Computed values

CaAg$_{4}$P$_{2}$ (001) [#136], 10.2 Å slab by r2SCAN -> mean distance to the nearest neighbour 2.570 Å, distance between the film's outermost nuclei 8.637 Å, shortest distance between two atoms 2.437 Å
MgPtIn [F-43m], (110) surface, 13.4 Å film by r2SCAN -> mean distance to the nearest neighbour 2.687 Å, distance between the film's outermost nuclei 11.16 Å, shortest distance between two atoms 2.638 Å
CaTlBr$_{3}$ [#11], atomically thin sheet, 1-layer slab by r2SCAN+rVV10 -> mean distance to the nearest neighbour 2.932 Å, height between the outermost atoms 4.197 Å, lattice constant a 4.222 Å, lattice constant b 11.86 Å
V$_{4}$Mo$_{3}$ (0001) [#166], 6.2 Å slab by r2SCAN -> mean distance to the nearest neighbour 2.530 Å, distance between the film's outermost nuclei 4.886 Å, shortest distance between two atoms 2.443 Å
RhTeS$_{2}$ (11$\bar{2}$0) [#166], 7.1 Å slab by r2SCAN -> mean distance to the nearest neighbour 2.386 Å, distance between the film's outermost nuclei 5.262 Å, shortest distance between two atoms 2.229 Å
In$_{5}$NP$_{2}$As$_{2}$ (010) [#8], 6.1 Å slab by r2SCAN -> mean distance to the nearest neighbour 2.394 Å, distance between the film's outermost nuclei 4.872 Å, shortest distance between two atoms 2.081 Å
Sr$_{2}$NiGe (11$\bar{2}$0) [#160], 10.5 Å slab by r2SCAN -> mean distance to the nearest neighbour 2.704 Å, distance between the film's outermost nuclei 8.530 Å, shortest distance between two atoms 2.305 Å
L21 ScPd$_{2}$In (110), 6.9 Å slab by r2SCAN -> mean distance to the nearest neighbour 2.737 Å, distance between the film's outermost nuclei 4.881 Å, shortest distance between two atoms 2.660 Å
Ca$_{2}$MgIn$_{6}$ (10$\bar{1}$0) [#164], 11.1 Å slab by r2SCAN -> mean distance to the nearest neighbour 3.045 Å, distance between the film's outermost nuclei 9.674 Å, shortest distance between two atoms 2.933 Å
Nb$_{8}$Fe (010) [#69], 19.4 Å slab by r2SCAN -> mean distance to the nearest neighbour 2.669 Å, distance between the film's outermost nuclei 18.01 Å, shortest distance between two atoms 2.371 Å
BaCaZn (100) [#129], 9.6 Å slab by r2SCAN -> mean distance to the nearest neighbour 3.216 Å, distance between the film's outermost nuclei 7.988 Å, shortest distance between two atoms 2.971 Å
ScGeTe4 [Cmc21], sheet, 2 layers by r2SCAN+rVV10 -> mean distance to the nearest neighbour 2.734 Å, height between the outermost atoms 15.67 Å, mean spacing of the layers 8.179 Å